formula & symmetry & case & method & remark & result \\
\hline
Cd$_2$Zn$_4$S$_3$Se$_3$ & Pm, No. 6 & Sb$_{\mathrm{Se}}$ (site 2 of 3), 1 out of 6 & GGA-PBEsol & doubtful & net spin magnetic moment per cell 0.090 μ_B; highest spin magnetic moment among all atomic sites 0.022 μ_B \\
Sr$_2$CaWN$_4$ & Pmn2$_1$, No. 31 & Ta$_{\mathrm{W}}$, 1 out of 4 & vdW-DF-cx & doubtful: the moment doesn't fit the electron count, so bands are partly filled on this k-mesh & net spin magnetic moment per cell 0.725 μ_B; highest spin magnetic moment among all atomic sites 0.172 μ_B \\
HfSn$_2$S$_6$ & P-3m1, No. 164 & V$_{\mathrm{Hf}}^{0}$, 36-atom host supercell & LDA & doubtful: the moment doesn't fit the electron count, so bands are partly filled on this k-mesh & net spin magnetic moment per cell 0.654 μ_B; highest spin magnetic moment among all atomic sites 0.106 μ_B \\
TiSn$_4$S$_5$Se$_5$ & - & Bi$_{\mathrm{S}}$ (site 1 of 5) in a sheet, 1 out of 10 & r²SCAN & doubtful & net spin magnetic moment per cell 0.333 μ_B; highest spin magnetic moment among all atomic sites 0.246 μ_B \\
AgAlSSe & I2$_1$2$_1$2$_1$, No. 24 & Zn$_{\mathrm{Al}}$, 1 out of 8 & r²SCAN & doubtful: the moment doesn't fit the electron count, so bands are partly filled on this k-mesh & net spin magnetic moment per cell 0.718 μ_B; highest spin magnetic moment among all atomic sites 0.080 μ_B \\
Co$_2$NiCu$_3$Al$_6$ & Cm, No. 8 & Zn$_{\mathrm{Cu}}$ (site 2 of 3), 1 out of 9 & GGA-PBEsol & doubtful & net spin magnetic moment per cell 0.653 μ_B \\
LiLa2FeO6 & R-3 & Cr substituting for Li, 1 in 4 & GGA-PBEsol & not the ground state & net spin magnetic moment per cell 12.92 μ_B; highest spin magnetic moment among all atomic sites 2.091 μ_B \\
NaCr5Se8 & C2/m & neutral Se vacancy (site 1 of 4), 28-atom cell & SCAN+rVV10 & - & net spin magnetic moment per cell 32 μ_B; highest spin magnetic moment among all atomic sites 3.550 μ_B \\